DFT results

lanthanum sulfate (La₂(SO₄)₃) in R3̄c was studied in r2SCAN, where its highest phonon frequency equals 1246 cm-1, its highest longitudinal phonon frequency at gamma equals 1246 cm-1, its mean phonon frequency equals 474 cm-1, its Debye temperature of the mean phonon frequency equals 910 K, its widest phonon gap equals 403 cm-1 and its zero point energy equals 88.2 meV/atom.

C6H6N9Na3O3 in P-62c was studied in r2SCAN+rVV10, where its highest phonon frequency equals 3764 cm-1, its highest longitudinal phonon frequency at gamma equals 3764 cm-1, its mean phonon frequency equals 850 cm-1, its Debye temperature of the mean phonon frequency equals 1630 K, its widest phonon gap equals 809 cm-1 and its zero point energy equals 158.1 meV/atom.

BSe₃Tl₃ in P2₁/m was studied in r2SCAN+rVV10, where its highest phonon frequency equals 729 cm-1, its highest longitudinal phonon frequency at gamma equals 729 cm-1, its mean phonon frequency equals 150 cm-1, its Debye temperature of the mean phonon frequency equals 288 K, its widest phonon gap equals 336 cm-1 and its zero point energy equals 27.9 meV/atom.

Within r2SCAN+U, barium monoferrite (BaFe₂O₄) in Cmc2₁ is found to have a highest phonon frequency of 793 cm-1, a highest longitudinal phonon frequency at gamma of 789 cm-1, a mean phonon frequency of 320 cm-1, a Debye temperature of the mean phonon frequency of 615 K, a widest phonon gap of 37 cm-1 and a zero point energy of 59.6 meV/atom.